First-principles data

Compound, Space group, Theory, Principal component of the electric field gradient at the chromium site [×10²¹ V/m²], Electric field gradient asymmetry η at the chromium nucleus, Cr NQCC (absolute value) [MHz], Cr NQR frequency ν_NQR (highest line) [MHz]
Ba2CrO4, P21/c, r2SCAN+U, 1.48, 0.08, 5.36, 2.68